Simulation summary

Calculations on Gd-doped polar orthorhombic Hf0.5Zr0.5O2 (Pca2₁) with Gd on 12.5% of cation sites and charge-compensating vacancies on 3.12% of O sites (single-domain (001) epitaxial film at -2% in-plane biaxial strain, single Hf14Zr14Gd4O62 SQS, 1 ∥ long axis, 3 ∥ polarization defined relative to the fluorite phase) with r2SCAN+rVV10 (remark: not checked against measurements) yield a stress-form piezoelectric constant (e33) of -0.46 C m⁻², a stress-form piezoelectric constant (e31) of 0.14 C m⁻², a stress-form piezoelectric constant (e32) of -1.41 C m⁻², a stress-form piezoelectric constant (e15) of 0.35 C m⁻² and a stress-form piezoelectric constant (e24) of 0.85 C m⁻². With r2SCAN+rVV10, we obtain for In-doped wurtzite AlN with In on 16.7% of cation sites (single-domain (0001) epitaxial film, 0% biaxial strain, alloy modeled by one Al40In8N48 SQS) (remark: not checked against measurements) a stress-form piezoelectric constant (e33) of 1.37 C m⁻², a stress-form piezoelectric constant (e31) of -0.60 C m⁻², a stress-form piezoelectric constant (e15) of -0.36 C m⁻² and a clamped-film piezoelectric coefficient e31,f of -1.00 C m⁻². With r²SCAN, we obtain for Sr-doped polar orthorhombic Hf0.5Zr0.5O2 (Pca2₁) with Sr on 3.12% of cation sites and charge-compensating vacancies on 1.56% of O sites (mechanically free, single Zr16Hf15SrO63 SQS, monodomain, long axis as 1, polarization as 3, sign of P taken from the fluorite reference) (remark: not checked against measurements) a stress-form piezoelectric constant (e33) of -1.32 C m⁻², a stress-form piezoelectric constant (e31) of -1.71 C m⁻², a stress-form piezoelectric constant (e32) of -1.71 C m⁻², a stress-form piezoelectric constant (e15) of -0.30 C m⁻² and a stress-form piezoelectric constant (e24) of 0.60 C m⁻². Calculations on Ba-doped polar orthorhombic ZrO2 (Pca2₁) with Ba on 6.25% of cation sites and charge-compensating vacancies on 3.12% of O sites (single-domain (001) epitaxial film at 0% in-plane biaxial strain, single Zr30Ba2O62 SQS, 1 ∥ long axis, 3 ∥ polarization defined relative to the fluorite phase) with r²SCAN (remark: not checked against measurements) yield a stress-form piezoelectric constant (e33) of -1.55 C m⁻², a stress-form piezoelectric constant (e31) of -1.88 C m⁻², a stress-form piezoelectric constant (e32) of -2.37 C m⁻², a stress-form piezoelectric constant (e15) of -0.45 C m⁻² and a stress-form piezoelectric constant (e24) of 0.50 C m⁻². Calculations on Y-doped wurtzite Al0.75Sc0.25N with Y on 8.33% of cation sites (single-domain (0001) epitaxial film, -3% biaxial strain, alloy modeled by one Al32Sc12Y4N48 SQS) with LDA (remark: not checked against measurements) yield a stress-form piezoelectric constant (e33) of 1.80 C m⁻², a stress-form piezoelectric constant (e31) of -0.83 C m⁻², a stress-form piezoelectric constant (e15) of -0.57 C m⁻² and a clamped-film piezoelectric coefficient e31,f of -1.76 C m⁻². Calculations on wurtzite AlN with O on 12.5% of the anion sites and compensating vacancies on 4.17% of the cation sites (stress-free, Al46N42O6 cell, single domain) with GGA-PBEsol (remark: not checked against measurements) yield a stress-form piezoelectric constant (e33) of 1.52 C m⁻², a stress-form piezoelectric constant (e31) of -0.79 C m⁻², a stress-form piezoelectric constant (e15) of -0.34 C m⁻² and a clamped-film piezoelectric coefficient e31,f of -1.26 C m⁻². With r²SCAN, we obtain for Sc-doped polar orthorhombic Hf0.75Zr0.25O2 (Pca2₁) with Sc on 6.25% of cation sites and charge-compensating vacancies on 1.56% of O sites (mechanically free, single Hf23Zr7Sc2O63 SQS, monodomain, long axis as 1, polarization as 3, sign of P taken from the fluorite reference) (remark: not checked against measurements) a stress-form piezoelectric constant (e33) of -1.15 C m⁻², a stress-form piezoelectric constant (e31) of -1.58 C m⁻², a stress-form piezoelectric constant (e32) of -1.41 C m⁻², a stress-form piezoelectric constant (e15) of -0.25 C m⁻² and a stress-form piezoelectric constant (e24) of 0.63 C m⁻². With LDA, we obtain for Ti-alloyed polar Pca2₁ Hf0.5Zr0.5O2 with Ti on 25% of cation sites (mechanically free, single Hf12Zr12Ti8O64 SQS, monodomain, long axis as 1, polarization as 3, sign of P taken from the fluorite reference) (remark: not checked against measurements) a stress-form piezoelectric constant (e33) of -1.88 C m⁻², a stress-form piezoelectric constant (e31) of -2.63 C m⁻², a stress-form piezoelectric constant (e32) of -2.19 C m⁻², a stress-form piezoelectric constant (e15) of -0.55 C m⁻² and a stress-form piezoelectric constant (e24) of 0.98 C m⁻². With r²SCAN, we obtain for Sr-doped polar orthorhombic HfO2 (Pca2₁) with Sr on 6.25% of cation sites and charge-compensating vacancies on 3.12% of O sites (mechanically free, single Hf30Sr2O62 SQS, monodomain, long axis as 1, polarization as 3, sign of P taken from the fluorite reference) (remark: not checked against measurements) a stress-form piezoelectric constant (e33) of -1.26 C m⁻², a stress-form piezoelectric constant (e31) of -1.58 C m⁻², a stress-form piezoelectric constant (e32) of -1.65 C m⁻², a stress-form piezoelectric constant (e15) of -0.39 C m⁻² and a stress-form piezoelectric constant (e24) of 0.44 C m⁻². With r2SCAN+rVV10, we obtain for wurtzite GaN with Nd on 16.7% of the cation sites (stress-free, one quasi-random Ga40Nd8N48 cell, single domain) (remark: not checked against measurements) a stress-form piezoelectric constant (e33) of 1.02 C m⁻², a stress-form piezoelectric constant (e31) of -0.54 C m⁻², a stress-form piezoelectric constant (e15) of -0.40 C m⁻² and a clamped-film piezoelectric coefficient e31,f of -0.91 C m⁻². Calculations on Sc-doped wurtzite GaN with Sc on 25% of cation sites, confined to alternate (0001) planes (fully relaxed Ga36Sc12N48 supercell, single-domain) with r²SCAN (remark: not checked against measurements) yield a stress-form piezoelectric constant (e33) of 1.11 C m⁻², a stress-form piezoelectric constant (e31) of -0.40 C m⁻², a stress-form piezoelectric constant (e15) of -0.29 C m⁻² and a clamped-film piezoelectric coefficient e31,f of -0.83 C m⁻². With LDA, we obtain for Pca2₁ Hf0.5Zr0.5O2 with 6.25% Sc on cation sites and 3.12% F on anion sites (mechanically free, single Hf15Zr15Sc2O62F2 SQS, monodomain, long axis as 1, polarization as 3, sign of P taken from the fluorite reference) (remark: not checked against measurements) a stress-form piezoelectric constant (e33) of -1.49 C m⁻², a stress-form piezoelectric constant (e31) of -1.20 C m⁻², a stress-form piezoelectric constant (e32) of -1.47 C m⁻², a stress-form piezoelectric constant (e15) of -0.19 C m⁻² and a stress-form piezoelectric constant (e24) of 0.67 C m⁻². With r²SCAN, we obtain for w-AlN with 16.7% La on the cation sublattice, ordered as complete columns parallel to c (fully relaxed Al40La8N48 supercell, single-domain) (remark: not checked against measurements) a stress-form piezoelectric constant (e33) of 0.86 C m⁻², a stress-form piezoelectric constant (e31) of -0.47 C m⁻², a stress-form piezoelectric constant (e15) of -0.52 C m⁻² and a clamped-film piezoelectric coefficient e31,f of -0.69 C m⁻². With r2SCAN+rVV10, we obtain for Y-doped wurtzite AlN with Y on 8.33% of cation sites (single-domain (0001) epitaxial film, -2% biaxial strain, alloy modeled by one Al44Y4N48 SQS) (remark: not checked against measurements) a stress-form piezoelectric constant (e33) of 1.33 C m⁻², a stress-form piezoelectric constant (e31) of -0.76 C m⁻², a stress-form piezoelectric constant (e15) of -0.51 C m⁻² and a clamped-film piezoelectric coefficient e31,f of -1.20 C m⁻². With HSE, we obtain for wurtzite AlN with 12.5% Ga and 12.5% Y on the cation sublattice (stress-free, Al36Ga6Y6N48 SQS supercell, one configuration, monodomain) (remark: not checked against measurements) a stress-form piezoelectric constant (e33) of 1.68 C m⁻², a stress-form piezoelectric constant (e31) of -0.66 C m⁻², a stress-form piezoelectric constant (e15) of -0.38 C m⁻² and a clamped-film piezoelectric coefficient e31,f of -1.32 C m⁻². Calculations on Pr-doped polar orthorhombic HfO2 (Pca2₁) with Pr on 12.5% of cation sites and charge-compensating vacancies on 3.12% of O sites (mechanically free, single Hf28Pr4O62 SQS, monodomain, long axis as 1, polarization as 3, sign of P taken from the fluorite reference) with r2SCAN+rVV10 (remark: not checked against measurements; the polar phase is strongly distorted) yield a stress-form piezoelectric constant (e33) of -0.48 C m⁻², a stress-form piezoelectric constant (e31) of -0.24 C m⁻², a stress-form piezoelectric constant (e32) of -0.57 C m⁻², a stress-form piezoelectric constant (e15) of 0.22 C m⁻² and a stress-form piezoelectric constant (e24) of 0.63 C m⁻².